DFT results

| crystal | space group | system | theory | result |
|---|---|---|---|---|
| BaNiO3 | P63mc | Al substituting for Ni, 1 in 6 | DFT-r2SCAN | M<sub>tot</sub> per cell 1 μ_B; maximum site-projected spin moment 0.070 μ_B |
| Ga<sub>2</sub>Au<sub>2</sub>ScY | #164 | - | DFT-PBEsol | enthalpy of formation -0.83 eV atom⁻¹ |